{"compound": "Y2MnS4", "space_group": "No. 141", "system": "In replacing Y, on 1 of 8 sublattice sites", "method": "mBEEF", "net spin magnetic moment per cell [μ_B]": 20, "maximum spin magnetic moment on a single atom [μ_B]": 4.467}
{"compound": "Al2MnWO8", "space_group": "No. 65", "system": "neutral Al-on-W antisite, supercell of 48 atoms", "method": "DFT-LDA", "remark": "doubtful: the moment doesn't fit the electron count, so bands are partly filled on this k-mesh", "net spin magnetic moment per cell [μ_B]": 9.105, "maximum spin magnetic moment on a single atom [μ_B]": 2.443}
{"compound": "gamma-CuMoO4", "system": "Ag replacing Cu (site 2 of 3), on 1 of 6 sublattice sites", "method": "GGA-PBEsol", "net spin magnetic moment per cell [μ_B]": 1.987, "maximum spin magnetic moment on a single atom [μ_B]": 0.536}
{"compound": "Mg2IrInO6", "space_group": "No. 146", "system": "Fe replacing Ir, on 1 of 4 sublattice sites", "method": "PBEsol+SOC", "remark": "not the ground state; doubtful: the moment doesn't fit the electron count, so bands are partly filled on this k-mesh", "net spin magnetic moment per cell [μ_B]": 4.21, "maximum spin magnetic moment on a single atom [μ_B]": 2.277, "largest orbital moment magnitude on any atom [μ_B]": 0.066}